Computed values

The (151) surface plane of monoclinic LiNi3AlO5 in C2/m was studied in r2SCAN+U, where its ionization energy equals 5.21 eV. Within r²SCAN, the (111) surface of EuGd2Te4 in P2/m is found to have an ionization energy of 4.11 eV. Within r²SCAN, the (011) surface plane of monazite-type LaAsO4 is found to have an ionization energy of 7.40 eV. Within r²SCAN, the (0001) surface of In6WO12 in R-3 is found to have an ionization energy of 7.13 eV. Within r2SCAN+rVV10, the (001) surface plane of tetragonal SrSeO4 in I4_1/a is found to have an ionization energy of 7.52 eV. Within r²SCAN, the (110) surface plane of triclinic CaSnGeO5 in P-1 is found to have an ionization energy of 6.88 eV. Within r2SCAN+rVV10, the (10-10) surface plane of hexagonal LiI in P6_3mc is found to have an ionization energy of 6.80 eV. Experiment gives LiI (Fm-3m) an ionisation energy of 7.3 eV (photoemission threshold). Within r²SCAN, the (100) surface of Ag2CuTaTe4 in P-42m is found to have an ionization energy of 4.45 eV.